Calculated properties

Compound, System, Method, Remark, C_Q(¹⁷O) [MHz], EFG asymmetry parameter η
InGaZnO₄ in a low-density amorphous state at 5.24 g/cm³, "O atom (bonded to 1 In, 1 Ga and 1 Zn; 3.62 Å from the defect) at an O vacancy holding one H (charge +1; as H on metal; the missing O was bonded to 1 In and 2 Zn; nearest metals Zn at 1.8 Å, In at 2.2 Å, Zn at 2.9 Å, Ga at 3.1 Å and Ga at 3.2 Å)", r2SCAN, such values missed their lab check; a learned potential made the glass, 4.26, 0.63